Simulation summary

Co + Au system (two neutral atoms in free space), lowest electronic state found, spin-unrestricted by scalar-relativistic CCSD(T) (remark: unlike r2SCAN's) => N↑ − N↓ at 1 Å separation 0.00
an isolated pair of neutral Ca and Fe atoms, lowest electronic state found, spin-unrestricted by scalar-relativistic MP2 (remark: less sure, as one determinant describes the pair poorly; unlike r2SCAN's) => N↑ − N↓ at 1.8 Å separation 4
Ar + Kr system (two neutral atoms in free space), lowest electronic state found, spin-unrestricted by scalar-relativistic MP2 (remark: unlike r2SCAN's) => N↑ − N↓ at 1.1 Å separation 0.00
an isolated pair of neutral Sb and Hf atoms, lowest electronic state found, spin-unrestricted by scalar-relativistic r2SCAN => N↑ − N↓ at 0.4 Å separation 1, N↑ − N↓ at 0.45 Å separation 1, N↑ − N↓ at 0.5 Å separation 1, N↑ − N↓ at 0.6 Å separation 1, N↑ − N↓ at 0.7 Å separation 1, N↑ − N↓ at 0.8 Å separation 1
an isolated pair of neutral N and Cs atoms, lowest electronic state found, spin-unrestricted by scalar-relativistic r2SCAN (remark: spin-contaminated, so the true ground state's may differ) => N↑ − N↓ at 0.6 Å separation 0.00
B + La system (two neutral atoms in free space), lowest electronic state found, spin-unrestricted by scalar-relativistic r2SCAN => N↑ − N↓ at 1.2 Å separation 0.00, N↑ − N↓ at 1.3 Å separation 0.00, N↑ − N↓ at 1.4 Å separation 0.00, N↑ − N↓ at 1.5 Å separation 0.00, N↑ − N↓ at 1.6 Å separation 0.00, N↑ − N↓ at 1.8 Å separation 0.00
Ar + Pt system (two neutral atoms in free space), lowest electronic state found, spin-unrestricted by scalar-relativistic Hartree-Fock (remark: unlike r2SCAN's) => N↑ − N↓ at 2.2 Å separation 2
N + S system (two neutral atoms in free space), lowest electronic state found, spin-unrestricted by scalar-relativistic Hartree-Fock (remark: unlike r2SCAN's) => N↑ − N↓ at 0.2 Å separation 3, N↑ − N↓ at 0.6 Å separation 3